First-principles data

crystal; symmetry; functional; remark; result
Sr2Ag2In; C2/c; r²SCAN; -; Fermi-level density of states 0.62 per eV per atom
Ba4In5Bi6; Cmc21; r²SCAN+rVV10; -; formation enthalpy -0.62 eV per atom
Mg2Au4ZnGe; R-3m; r²SCAN; -; "ωp 6.36 eV; RMS Fermi velocity 9.77 ×10⁵ m/s; bulk resistivity × electron mean free path 12.6 ×10⁻¹⁶ Ω m²; smallest intraband plasma frequency 5.88 eV; largest principal plasma frequency 6.58 eV; ρλ along the most favorable axis 11.9 ×10⁻¹⁶ Ω m²"
MgZrAu2Zn2; P-3m1, No. 164; r²SCAN; metallic, and in good metals electrons carry most of the heat; "B/G ratio 2.48; longitudinal elastic wave velocity (vl) 3.92 km s⁻¹; shear-wave speed cs 2.01 km s⁻¹; Debye-averaged speed of sound 2.25 km s⁻¹; θD 257 K; minimum lattice thermal conductivity 0.65 W m-1 K-1"